DFT results

formula	symmetry	system	experimental value	theory	remark	result
rubidium hydrosulfide (RbHS)	Cmc2_1, No. 36	at 3 GPa	-	HSE06 hybrid DFT	doubtful: it includes the strain energy of another functional's geometry	relative enthalpy ΔH vs. the Cmcm polymorph 5.790 meV/atom
Sc4SnTe7	P-3m1, No. 164	-	-	rVV10	-	V/N 31.2 Å³/atom
Ga2Al2BP5	R3m	-	-	r2SCAN meta-GGA	-	hole effective mass m_h* harmonically averaged over directions 0.281 m_e
Tl2LaAcSe2S2	P2/m, No. 10	shear strain of +2.25% between the [010] and [100] directions	-	DFT (PBEsol)	-	E_strained − E_unstrained 1.173 meV/atom; shear stress σ_s 0.547 GPa
Ge5C3	I-42m	on the lattice of Si5C3	-	PBEsol+D3(BJ)	-	theoretical energy gap 0.17 eV
TaZrC	P3m1	on the lattice of HfZrC	-	PET-OMAD-S (machine-learned potential)	-	softest optical mode frequency at q = 0 (negative if unstable) 162.0 cm⁻¹
W3Ti	P2/m, No. 10	-	-	PBEsol+DMFT	-	maximum PM-phase persistent d-shell moment 0.170 μ_B; maximum short-time (τ = 0) d-shell moment 1.597 μ_B; effective mass enhancement 1.079
Zr2Hf	P-62m, No. 189	-	Zr2Hf (phase not stated): band gap = 0 eV (a metal, no gap)	GAM	-	theoretical energy gap 0.00 eV
AgNiTe2	R-3m	-	-	DFT (PBEsol)	-	bulk resistivity × MFP, directional mean 10.28 10⁻¹⁶ Ω m²; ρ_0λ within the basal plane 9.055 10⁻¹⁶ Ω m²; ρλ product along [001] 14.08 10⁻¹⁶ Ω m²; ν_H 0.362; aggregate compressional wave velocity V_P 3.705 km s⁻¹; S-wave velocity of the polycrystalline material 1.721 km s⁻¹
SnAu2Ba2	Immm, No. 71	ε_biax = -1.5% in the (100) plane	-	HSE06 hybrid DFT	-	softest optical mode frequency at q = 0 (negative if unstable) 53.59 cm⁻¹
InB5P4As2	P3m1, No. 156	-	-	PET-OMat-S (machine-learned potential)	-	formation energy per atom -0.18 eV atom⁻¹
GeCl4	I-42m	-	-	SCAN+rVV10	-	formation energy per atom -1.11 eV atom⁻¹
MgBi4O8	P-1	-1% biaxial strain in the (001) plane	-	HSE06 hybrid DFT	without LO-TO splitting	highest-frequency Γ mode without LO–TO splitting 596 cm⁻¹
BaLaCa2Pt	P4/mmm	-	-	PET-OMat-S (machine-learned potential)	-	K_0 28 GPa
TaLuC2	R-3m, No. 166	-	-	DFT-LDA	-	V/N 12.0 Å³/atom
Zn3MgSe3Te	Cm, No. 8	-	-	DD-PBE0	-	theoretical energy gap 2.08 eV
MoTi2C	C2/m, No. 12	-	-	revTPSS	doubtful: it includes the strain energy of another functional's geometry	formation energy per atom -0.47 eV atom⁻¹
SnInLi6	P-6m2, No. 187	-	-	HSE06 hybrid DFT	-	density of states within about 0.2 eV of the Fermi energy 0.347 states/eV per atom
MgTe	R-3m	-3% uniaxial strain along [11-20]	-	r2SCAN+D3(BJ)	without LO-TO splitting	highest-frequency Γ mode without LO–TO splitting 269 cm⁻¹
Al2Ti2Zr	P4/mbm, No. 127	-	-	r2SCAN+SOC	-	theoretical energy gap 0.00 eV
Ca3La3Al2GaSi3	C2	-	-	PET-OMat-S (machine-learned potential)	-	V/N 26.6 Å³/atom
MnPt2Ni9	P-3m1	-	-	SOGGA11	-	density of states within about 0.4 eV of the Fermi energy 1.485 states/eV per atom; spin polarisation in the vicinity of the Fermi level -41.58 %; maximum site-projected spin moment 3.531 μ_B; E_mix (ref. MnNi3 and PtNi3, both Pm-3m) -1.513 meV/atom
4H-tin disulfide	-	at 3 GPa	-	r2SCAN+rVV10	-	V/N 21.4 Å³/atom
Ga2Cu4Y	I4/mmm, No. 139	lattice parameters set to YCu4Al2 values	-	r2SCAN meta-GGA	-	ρ_ab (phonon-limited, 300 K) 18.81 μΩ cm; phonon resistivity ρ_ph parallel to c at room temperature 18.56 μΩ cm; λ_ep 0.372; mean free path of electrons at room temperature 8.155 nm